First-principles data

We ran r2SCAN on CrMnSb2 (space group P-3m1, no. 164) and found that its total magnetic moment per atom is 1.76 μB/atom.

When the (105) surface of Fe8Pt (space group I4/mmm) is calculated with r2SCAN, the surface energy is 2.34 J/m^2.

When GaAl3Sb4 (space group P-43m) is calculated with r²SCAN+rVV10, the bulk modulus B is 57 GPa.

We ran the RPA on the spins' coupling (on r²SCAN+U's orbitals) on Cu2OF2 (space group Fddd, no. 70) and found that its RPA energy difference ΔE = E(AFM) − E(FM) is -6 meV per magnetic atom.

We ran r2SCAN on Hf2Mo2C3 (space group R-3m, no. 166) and found that its ΔEf is -0.64 eV atom⁻¹.

We ran r²SCAN+U on PrVO3 (space group P21/c, no. 14) and found that its density is 6.62 g/cm³. In experiments on PrVO3 (perovskite, Pnma), the density is 6.759 g/cm³ (from unit-cell volume).

When LiSrP(10-11) surface (space group P63/mmc, no. 194) is calculated with r2SCAN, the surface energy is 0.75 J/m^2.

We ran G0W0 from r²SCAN on BaSrMgWO6 (space group F-43m, no. 216) and found that its calculated minimum direct gap minus fundamental gap from G0W0, excluding exciton binding is 0.07 eV.

When Ti5GeSi2 (space group I4/mcm, no. 140) is calculated with r2SCAN, the density is 4.91 g/cm³, the decomposition energy ΔEd (compound minus competing phases) is 31 meV per atom, the E_coh per atom is 5.33 eV atom⁻¹ and the density of states at the Fermi level is 0.67 per eV per atom.

We ran derived from diffusion Monte Carlo on cohesion (with LDA's fixed nodes) and from the RPA on formation and cohesion (on r²SCAN's orbitals) on wurtzite-derived BeSiN2 and found that its cohesive energy missed by the RPA is 0.21 eV atom⁻¹.

We ran r2SCAN on Ta3AlC (space group Cmcm, no. 63) and found that its density is 13.08 g/cm³, its decomposition energy ΔEd (compound minus competing phases) is 34 meV per atom, its E_coh per atom is 7.53 eV atom⁻¹ and its density of states at the Fermi level is 0.34 per eV per atom.

When ilmenite-type NiMnO3 (space group R-3) is calculated with r²SCAN+U, the total magnetic moment per atom is 0.20 μB/atom. Experiment gives NiMnO3 (R-3) a saturation moment per atom of 0.088 μB (298 K, room temperature, not ground state).